Computed values

When Ag_1 on Cu(111) (unreacted with the surface) is calculated with r²SCAN+rVV10 (remark: this method missed its lab check), the binding energy against the free atom (positive if bound) is 2.73 eV.
We ran r²SCAN+rVV10 on a single Rh adatom on bare GaAs(110) (including any reaction with the surface) (remark: this method missed its lab check; it reacts with the surface, and a lower structure may well be missing) and found that its binding energy against the free atom (positive if bound) is 4.51 eV.
We ran DFT (PBEsol) on a lone titanium adatom on monolayer WSe2 (unreacted with the surface) (remark: the same calculation in r2SCAN+rVV10 missed its lab check) and found that its binding energy against the free atom (positive if bound) is 2.10 eV.
When a single Ti adatom on bare GaN(10-10) (unreacted with the surface) is calculated with rev-vdW-DF2 (remark: the same calculation in r2SCAN+rVV10 missed its lab check), the binding energy against the free atom (positive if bound) is 4.86 eV.
When one Sb adatom on Si(111):H (one H on each surface Si) (unreacted with the surface) is calculated with DFT (PBEsol) (remark: the same calculation in r2SCAN+rVV10 missed its lab check; rests on an intact structure that is metastable against reacting with the surface), the binding energy against the free atom (positive if bound) is 0.13 eV.
When a single Mo adatom on α-cristobalite SiO2(101) with 4.9 Cl per nm² (unreacted with the surface) is calculated with HSE06+D3(BJ)//r²SCAN+rVV10 (remark: the same calculation in r2SCAN+rVV10 missed its lab check; rests on an intact structure that is metastable against reacting with the surface), the binding energy against the free atom (positive if bound) is 0.40 eV.
When a lone cobalt adatom on monolayer WS2 (unreacted with the surface) is calculated with HSE06+D3(BJ)//r²SCAN+rVV10 (remark: the same calculation in r2SCAN+rVV10 missed its lab check), the binding energy against the free atom (positive if bound) is 1.22 eV.
We ran r²SCAN+rVV10 on Rh/ZrN(100) (single adatom, bare surface) (unreacted with the surface) (remark: this method missed its lab check) and found that its binding energy against the free atom (positive if bound) is 4.56 eV.